* monoclinic zirconium oxide, defect pair of substitutional carbon on the oxygen site and substitutional fluorine on the oxygen site (C_O–F_O), charge -1, on the O site with 4 Zr at 2.15 to 2.27 Å and the O site with 3 Zr at 2.05 to 2.16 Å, atom: C with 4 Zr at 2.12 to 2.16 Å, 1 F at 2.61 Å and 2 O at 2.70 to 2.74 Å, part of the defect: HSE06 ΔSCF on r2SCAN geometries (remark: such values missed their lab check) C 1s core-level shift with respect to the carbon interstitial in the +4 charge state -12.17 eV